Calculated properties

* rhombohedral MgGe(BO$_3$)$_2$ (R$\bar{3}$): r²SCAN shifted to the HSE06 gap photon energy at which the direct absorption coefficient reaches 1 μm⁻¹ 6.75 eV, theoretical absorption onset relative to the band gap 0.15 eV, photon energy at which the direct absorption coefficient reaches 10 μm⁻¹ 7.79 eV, direct-transition absorption coefficient α(589 nm) 0.00 per μm, ideal solar conversion efficiency of a 0.5 micron thick PV cell without phonon-assisted absorption 0.0 %